With r2SCAN+rVV10, we obtain for the reaction Si(nPr)(OMe)3 → Si(nPr)(OMe)2* + OMe* (Si(nPr)(OMe)3 = trimethoxy(propyl)silane) on W native oxide, modeled as a-WO₃ with 4.1 OH/nm² (slab cell with a surface area of 1.46 nm²) (remark: this method missed its lab check on barriers; a higher saddle may lie on the way; an unconfirmed saddle; one patch of a glass that a learned potential made) an activation barrier (from the adsorbed state) of 1.02 eV and a transition-state energy (relative to the separated reactants) of -0.24 eV.
Calculations on the reaction C4H9S* → C4H8 + SH* at a full inhibitor layer of butanethiol (bound by BuSH → C4H9S* + ½ H2; 5.7 per nm²) on clean Ir(111) (slab cell with a surface area of 1.59 nm²) with transition-state theory on rev-vdW-DF2//r2SCAN+rVV10 (remark: r2SCAN+rVV10 missed its lab check on layers' densities and losses; a structure isn't fully relaxed; with estimated vibrations) yield a Arrhenius activation energy of the forward reaction (250 °C) of 1.48 eV, a log10 of the rate constant of the forward reaction in s⁻¹ (250 °C) of -1.0 and a log10 of the reverse rate constant in s⁻¹ (250 °C) of 6.7.
With transition-state theory on rev-vdW-DF2//r2SCAN+rVV10, we obtain for the reaction [C4H7O2]* + Ru(EtCp)2 → EtCp* + [C4H7O2]Ru(EtCp)* (Ru(EtCp)2 = bis(ethylcyclopentadienyl)ruthenium) at a full inhibitor layer of butanoic acid (bound by nPrCOOH → C4H7O2* + ½ H2; 6.1 per nm²) on clean Cu(111) (in-plane cell area 1.48 nm², pressure of the gas 10 Pa) (remark: not checked against measurements; a surface atom is drawn up, over an unknown barrier; from a constrained structure, not a true saddle; the final products' energy is unknown; with estimated vibrations) a log10 of the net rate per site in s⁻¹, ignoring competing reactions (150 °C) of -82.7, a log10 of the net rate per site in s⁻¹, ignoring competing reactions (250 °C) of -67.0 and a log10 of the net rate per site in s⁻¹, ignoring competing reactions (350 °C) of -56.3.
With transition-state theory on rev-vdW-DF2//r2SCAN+rVV10, we obtain for the reaction O-H* + InCp → O-In* + CpH (InCp = (cyclopentadienyl)indium) at a full inhibitor layer of (dimethylamino)trimethylsilane (bound by SiMe3(NMe2) + H* → SiC3H9* + C2H7N; 2.5 per nm²), less one molecule per cell, on amorphous HfO₂ surface bearing 6.7 OH groups per nm² (in-plane cell area 1.19 nm², pressure of the gas 10 Pa) (remark: not checked against measurements; one patch of a glass that a learned potential made; with estimated vibrations) a Arrhenius activation energy of the reaction from the adsorbed state (250 °C) of 0.60 eV, a log10 of the rate constant of the reaction from the adsorbed state in s⁻¹ (250 °C) of 6.8, a log10 of the reverse rate constant in s⁻¹ (250 °C) of 8.2 and a log10 of the reaction probability per collision (250 °C) of -4.5.
With transition-state theory on optB88-vdW//r2SCAN+rVV10, we obtain for the reaction [CH3O3S]* + Ru(EtCp)2 → EtCp* + [CH3O3S]Ru(EtCp)* (Ru(EtCp)2 = bis(ethylcyclopentadienyl)ruthenium) at a full inhibitor layer of methanesulfonic acid (bound by MeSO3H → CH3SO3* + ½ H2; 5.6 per nm²), less one molecule per cell, on clean (100)-oriented TiN surface (in-plane cell area 1.78 nm², pressure of the gas 10 Pa) (remark: not checked against measurements; a lower path may exist; from a constrained structure, not a true saddle; the final products' energy is unknown; with estimated vibrations) a log10 of the net rate per site in s⁻¹, ignoring competing reactions (150 °C) of -75.2, a log10 of the net rate per site in s⁻¹, ignoring competing reactions (250 °C) of -61.0 and a log10 of the net rate per site in s⁻¹, ignoring competing reactions (350 °C) of -51.4.
With r2SCAN+rVV10, we obtain for the reaction C5H7O2* + H2 → Hacac + H* at a full inhibitor layer of acetylacetone (enol) (bound by Hacac → C5H7O2* + ½ H2; 2.7 per nm²) on clean Co(0001) (slab cell with a surface area of 1.47 nm²) (remark: this method missed its lab check on layers' densities and losses) an activation barrier (from the adsorbed state) of 1.25 eV, a transition-state energy (relative to the separated reactants) of 1.16 eV and a reaction energy (from the separated reactants to the separated products) of 0.65 eV.
Calculations on the reaction [C6H5N]H* + InCp → [C6H5N]In* + CpH (InCp = (cyclopentadienyl)indium) at a full inhibitor layer of aniline (bound by aniline → C6H6N* + ½ H2; 2.6 per nm²) on clean Mo(110) (slab cell with a surface area of 1.54 nm²) with rev-vdW-DF2//r2SCAN+rVV10 (remark: not checked against measurements; an unconfirmed saddle) yield a transition-state energy (relative to the separated reactants) of 1.21 eV and an activation barrier (from the adsorbed state) of 1.71 eV.
Calculations on the reaction [C8H17O3P]H* + HfCl4 → [C8H17O3P]HfCl3* + HCl at a full inhibitor layer of octylphosphonic acid (bound by OctPO3H2 → PC8H18O3* + ½ H2; 5.4 per nm²), less one molecule per cell, on clean W(110) (slab cell with a surface area of 1.48 nm²) with r2SCAN+rVV10 (remark: not checked against measurements; the reference layer relaxed to a lower form; the top may be a constrained point on the way into the layer) yield a transition-state energy (relative to the separated reactants) of 2.61 eV.
With optB88-vdW//r2SCAN+rVV10, we obtain for the reaction Hf(NMe2)4 → C8H23HfN4* + H* (by C-H scission; Hf(NMe2)4 = tetrakis(dimethylamido)hafnium) at a full inhibitor layer of 1-hexene (bound by BuCHCH2 → C6H11* + ½ H2; 4.4 per nm²) on clean Ru(0001) (slab cell with a surface area of 1.57 nm²) (remark: not checked against measurements; the inhibitors move aside, over an unknown barrier) a transition-state energy (relative to the separated reactants) of 1.82 eV, an activation barrier (from the adsorbed state) of 2.78 eV, a shift of the transition-state energy by the inhibitor (inhibited less uninhibited surface, each at its best site) of 4.55 eV and a reaction energy (from the separated reactants to the adsorbed products) of 1.19 eV.
With optB88-vdW//r2SCAN+rVV10, we obtain for tricarbonyl(cycloheptatriene)molybdenum adsorbed on hydroxylated m-ZrO₂(-111) surface (4.5 bridging OH/nm²) (slab cell with a surface area of 1.33 nm²) (remark: not checked against measurements; a lower, reacted state exists; includes a rearrangement of the surface) a molecular adsorption energy (negative if bound) of -1.11 eV.
With transition-state theory on HSE06-D3(BJ)//r2SCAN+rVV10, we obtain for the reaction Mo(PhEt)2 → Mo(PhEt)* + PhEt (with further changes of bonds; Mo(PhEt)2 = bis(ethylbenzene)molybdenum) on dried amorphous SiO2, with strained, exposed Si and 1.4 free OH per nm² (1.45 nm² cell, gas at 10 Pa) (remark: r2SCAN+rVV10 missed its lab check on sticking probabilities; a lower path may exist; a spin crossing wasn't calculated; one patch of a glass that a learned potential made; other bonds change too; the path was followed in a higher electronic state; the saddle may be that of another motion; the slab has a lower form) a Arrhenius activation energy of the reaction from the adsorbed state (250 °C) of 1.28 eV, a log10 of the rate constant of the reaction from the adsorbed state in s⁻¹ (250 °C) of 1.6, a log10 of the reverse rate constant in s⁻¹ (250 °C) of 2.4 and a log10 of the reaction probability per collision (250 °C) of -8.2.
With r2SCAN+rVV10, we obtain for MoO2Cl2 adsorbed on a full inhibitor layer of butanethiol (bound by BuSH + OH* → C4H9S* + H2O; 5.7 per nm²), less one molecule per cell, on wurtzite CoO(0001) with 5.7 bridging OH per nm² (a model of cobalt's native oxide) (1.40 nm² cell) (remark: it binds more strongly between the inhibitors) a shortest distance from the molecule's Mo to an inhibitor's H of 3.08 Å, a height of the precursor's Mo above the undisturbed layer's top heavy atom of 1.1 Å and a net Bader charge of the adsorbed molecule of -0.18 e.
Calculations on the reaction Mo(CO)2(NO)* + H2 → MoH(CO)2(NO)* + H* (with that H on an atom that held the fragment) on Cu2O(100) with 5.6 bridging OH per nm² (a model of copper's native oxide), carrying the product of O-H* + Mo(MeCp)(CO)2(NO) → O-Mo(CO)2(NO)* + MeCpH (slab cell with a surface area of 1.43 nm²) with optB88-vdW//r2SCAN+rVV10 (remark: not checked against measurements) yield an activation barrier (from the adsorbed state) of 1.09 eV, a transition-state energy (relative to the separated reactants) of 1.00 eV and a reaction energy (from the separated reactants to the adsorbed products) of -0.17 eV.
With transition-state theory on optB88-vdW//r2SCAN+rVV10, we obtain for the reaction [C4H9S]* + MoCl5 → Cl* + [C4H9S]MoCl4 at a full inhibitor layer of butanethiol (bound by BuSH + OH* → C4H9S* + H2O; 3.8 per nm²) on disordered RuO2 layer on Ru(0001), with 3.8 OH per nm² (a model of ruthenium's native oxide) (1.57 nm² cell, gas at 10 Pa) (remark: not checked against measurements; an unconfirmed saddle; its electronic state is in doubt; one patch of a glass that a learned potential made; with estimated vibrations) a log10 of the reverse rate constant in s⁻¹ (400 °C) of 10.0 and a log10 of the reaction probability per collision (400 °C) of -1.7.
Calculations on the reaction Ru(EtCp)2 → C14H17Ru* + H* (by C-H scission, on the surface's metal atoms; Ru(EtCp)2 = bis(ethylcyclopentadienyl)ruthenium) on bare TaN(100) (cubic, distorted) (slab cell with a surface area of 1.54 nm²) with optB88-vdW//r2SCAN+rVV10 (remark: r2SCAN+rVV10 missed its lab check on barriers; a higher saddle may lie on the way; a structure isn't fully relaxed; its electronic state is in doubt; the ideal slab's distortion is peculiar to this cell) yield an activation barrier (from the adsorbed state) of 1.01 eV and a transition-state energy (relative to the separated reactants) of -0.08 eV.
With HSE06-D3(BJ)//r2SCAN+rVV10, we obtain for the reaction O-H* + SiH2Cl2 → O-SiH2Cl* + HCl on amorphous Al₂O₃ surface bearing 7.2 OH groups per nm² (slab cell with a surface area of 1.11 nm²) (remark: r2SCAN+rVV10 missed its lab check on barriers; a lower path may exist; an adduct forms first, over the path's highest saddle; one patch of a glass that a learned potential made; the saddle covers only part of the step; the slab has a lower form) a transition-state energy of an earlier step on adsorption (relative to the separated reactants) of -0.50 eV.
Calculations on H2 adsorbed on AlN(0001), with NH2 on three in four of the top Al atoms and NH3 on the rest, carrying the product of N-H* + MoO2(acac)2 → N-MoO(OH)(acac)2* (1.00 nm² cell, gas at 10 Pa) with transition-state theory on optB88-vdW//r2SCAN+rVV10 (remark: not checked against measurements; the polar slab has an unscreened field; the precursor's own reaction is doubtful; the reference surface relaxed to a lower form) yield a log10 of the equilibrium fractional coverage by the intact molecule, ignoring reactions (250 °C) of -7.3.
Calculations on the reaction Si-H* + MoCl5 → Si-Cl* + MoHCl4 on β-Si₃N₄(0001) with a mixed termination of Si-H at 6.0 nm⁻² and NH at 6.0 nm⁻² (slab cell with a surface area of 1.50 nm²) with r2SCAN+rVV10 yield a Si-Cl distance at the transition state (a bond that the reaction forms) of 2.35 Å, a Mo-H distance at the transition state (a bond that the reaction forms) of 1.72 Å, a Si-H distance at the transition state (a bond that the reaction breaks) of 2.03 Å, a Mo-Cl distance at the transition state (a bond that the reaction breaks) of 2.55 Å, a lower bound on the transition state's imaginary frequency of 109 cm-1 and a zero-point correction to the transition-state energy (relative to the separated reactants) of -0.01 eV.
Calculations on the reaction RuH(PhEt)* + H2 → RuH(H2)* + PhEt on Si(100)-(2×1), with one H on each dimer atom, carrying the product of Ru(PhEt)(Et-chd) → Ru(PhEt)* + Et-chd (slab cell with a surface area of 1.18 nm²) with rev-vdW-DF2//r2SCAN+rVV10 (remark: not checked against measurements; the precursor's own reaction is doubtful) yield a reaction energy (from the separated reactants to the separated products) of 1.76 eV.
Calculations on the reaction C4H10O3P* + H2 → BuPO3H2 + H* at a full inhibitor layer of butylphosphonic acid (bound by BuPO3H2 → PC4H10O3* + H*; 3.8 per nm²) on clean (001) surface of C54-TiSi₂ (in-plane cell area 1.57 nm², pressure of the gas 10 Pa) with transition-state theory on r2SCAN+rVV10 (remark: this method missed its lab check on layers' densities and losses; a higher saddle may lie on the way; may be too slow, as its settled product isn't used; the slab has a lower form) yield a Arrhenius activation energy of the reaction from the adsorbed state (250 °C) of 0.79 eV, a log10 of the prefactor of the reaction from the adsorbed state in s⁻¹ (250 °C) of 11.9, a log10 of the rate constant of the reaction from the adsorbed state in s⁻¹ (250 °C) of 4.3, a log10 of the reverse rate constant in s⁻¹ (250 °C) of 12.3 and a log10 of the reaction probability per collision (250 °C) of -31.1.
Calculations on the reaction MoCl5 → MoCl3* + Cl* + Cl* (in which further bonds part too) on bare tetragonal W2N(001), of the β-Mo2N type (1.46 nm² cell, gas at 10 Pa) with transition-state theory on optB88-vdW//r2SCAN+rVV10 (remark: r2SCAN+rVV10 missed its lab check on sticking probabilities; its electronic state is in doubt; other bonds change too; the product can fall back, so it assumes a further step that takes 1 s; the slab has a lower form) yield a log10 of the net rate per site in s⁻¹, ignoring competing reactions (150 °C) of 4.0, a log10 of the net rate per site in s⁻¹, ignoring competing reactions (250 °C) of 3.6, a log10 of the net rate per site in s⁻¹, ignoring competing reactions (350 °C) of 3.1 and a log10 of the net rate per site in s⁻¹, ignoring competing reactions (450 °C) of 2.8.
With transition-state theory on optB88-vdW//r2SCAN+rVV10, we obtain for HfCl4 adsorbed on a full inhibitor layer of ethanol (bound by EtOH + OH* → C2H5O* + H2O; 3.4 per nm²), less one molecule per cell, on amorphous MoO₃ with 4.1 × 10¹⁴ OH/cm² (model of Mo native oxide) (slab cell with a surface area of 1.46 nm²) (remark: not checked against measurements; one patch of a glass that a learned potential made; with estimated vibrations) a Arrhenius activation energy of molecular desorption (250 °C) of 1.60 eV, a log10 of the rate constant of molecular desorption in s⁻¹ (150 °C) of -1.3, a log10 of the rate constant of molecular desorption in s⁻¹ (250 °C) of 2.4 and a log10 of the rate constant of molecular desorption in s⁻¹ (350 °C) of 4.8.
With ωB97M-V//r2SCAN+rVV10, we obtain for the reaction Si-H* + Hf(NMe2)4 → Si-NMe2* + HfH(NMe2)3 (Hf(NMe2)4 = tetrakis(dimethylamido)hafnium) on Si₀.₅Ge₀.₅(100)-(2×1) with the dangling bond of each dimer atom saturated by one H (slab cell with a surface area of 1.22 nm²) (remark: r2SCAN+rVV10 missed its lab check on barriers; an approximate top, which may be no true saddle; one random arrangement of the alloy) an activation barrier (from the adsorbed state) of 0.79 eV and a transition-state energy (relative to the separated reactants) of -0.01 eV.
Calculations on the initial uptake of B2H6 with no inhibitor on Ge(100)-(2×1), with one H on each dimer atom versus amorphous SiO2 with 4.1 OH per nm² (precursor at 10 Pa) with transition-state theory on optB88-vdW//r2SCAN+rVV10 (no better than guessing on published processes) (remark: r2SCAN+rVV10 missed its lab check on sticking probabilities; first steps on ideal surfaces, not a film's selectivity; one patch of a glass that a learned potential made; the slab has a lower form; this approach missed its lab check on selectivity; uptake on H-terminated Ge is rough) yield a log10 of the uptake rate on H-terminated Ge over that on SiO2 (400 °C) of -3.5, a log10 of the uptake rate on H-terminated Ge over that on SiO2 (500 °C) of -2.9 and a log10 of the uptake rate on H-terminated Ge over that on SiO2 (600 °C) of -2.5.